Calculated properties

gallium-doped 3C-SiC (F-43m) with [Ga_C] = 4.5×10²⁰ cm⁻³ (0.926% of that sublattice) (regularly spaced neutral dopants, constrained to the pristine r2SCAN cell, no SO coupling) was studied in r2SCAN (remark: not checked against measurements), where its Ga character of the CBM equals 1.0 % and its minority-minus-majority spin splitting of the conduction band minimum (CBM) equals 0.005 eV.